DFT results

At the HSE06 level, a Ti substitutional on Ir (Ti(Ir)) (site 1 of 2) in orthorhombic TaIr [Pmma, no. 51] (1 out of 12) shows a density of states N(E) averaged over approximately EF ± 0.4 eV of 0.611 states/eV per atom.
At the MACE-MPA-0+D3(BJ) (machine-learned potential) level, tetragonal LiCaAs [P4/nmm, no. 129] (remark: without LO-TO splitting) shows a maximum zone-center phonon frequency (no LO-TO splitting) of 389 cm⁻¹.